{"formula": "the transition state in the aqueous oxidation of the Si-Si bond of SiH(SiH3)2-SiH3 (a cluster model of silicon) by peracetic acid", "case": "3 further explicit waters, etchant at 1 mol/L, one-step oxidation; at this point: 2 Si-O bonds form, Si-Si breaks, O-O breaks and 2 H transfers", "xc": "B3LYP-D4/C-PCM", "r(Si–Si_leaving) [angstrom]": 2.437, "imaginary frequency magnitude [cm^-1]": 488, "d(Si–O) of the forming bond [angstrom]": 2.628, "forming bond–leaving group bond angle [deg]": 42}
{"formula": "first transition state in the aqueous cleavage of the Si-Si bond of Si(OSiH3)(SiH3)(OH)-SiH3 (a cluster model of silicon with oxygen) by HF2⁻", "case": "3 further explicit waters, etchant at 1 mol/L, associative path; at this point: Si-F forms and 2 H transfers", "xc": "B3LYP-D4/C-PCM", "r(Si–Si_leaving) [angstrom]": 2.342, "imaginary frequency magnitude [cm^-1]": 72, "d(Si–F) of the forming bond [angstrom]": 2.143, "forming bond–leaving group bond angle [deg]": 77}